Calculated properties

fluorite-type ScH2; r2SCAN; average net Bader charge per Sc atom: 1.65 e; average net Bader charge per H atom: -0.82 e
tetragonal Sr3Au2 in P4/mbm, No. 127; r2SCAN; average net Bader charge per Sr atom: 1.10 e; average net Bader charge per Au atom: -1.65 e
rhombohedral Na2ScGaI6 in R3, No. 146; r2SCAN+rVV10; average net Bader charge per Na atom: 0.86 e; average net Bader charge per Sc atom: 1.81 e; average net Bader charge per Ga atom: 0.58 e; average net Bader charge per I atom: -0.69 e
trigonal Ra3CdTa2O9 in P-3m1, No. 164; r2SCAN; average net Bader charge per Ra atom: 1.63 e; average net Bader charge per Cd atom: 1.34 e; average net Bader charge per Ta atom: 2.95 e; average net Bader charge per O atom: -1.35 e